First-principles data

Within DFT-r2SCAN, a nitrogen dangling bond with two Si neighbours and one Ga neighbour plus an added H atom, near the interface of Si₃N₄ grown on the polar faces of GaN (1.3 Å into the amorphous Si3N4 from interface 1, the Ga face, (0001), of GaN against Si3N4) (remark: one site in one model; the carrier is trapped on other atoms nearby; a lower structure may be missing; a form with H as a separate proton is probably lower; not checked against measurements) is found to have a hydrogen binding energy (positive when bound, relative to the free atom) for a charge-conserving reaction at q = 0 of 4.36 eV.